Crystal; Space group; Case; Method; Remark; Result
tetragonal TiFeO₄; #119; substitutional Ru impurity at the Fe site, 1 in 5; r2SCAN; doubtful; ΔE_sub 0.24 eV
Ta2VC2; R-3m; (11-20) surface, 9.2 Å film; r2SCAN+SOC; -; electronic density of states near the Fermi level (within about 0.2 eV) 0.566 states/eV per atom
hexagonal Ca₂RuGa₃; #194; (101̄0) slab, 9.5 Å film; r2SCAN; -; "mean distance to the closest neighbouring atom 2.738 Å; film thickness measured between the outermost atomic centers 7.910 Å; shortest interatomic distance d_min 2.567 Å"
tetragonal SrTiIr; #129; substitutional Mo impurity at the Ti site, 1 in 8; PBEsol; -; electronic density of states near the Fermi level (within about 0.4 eV) 0.909 states/eV per atom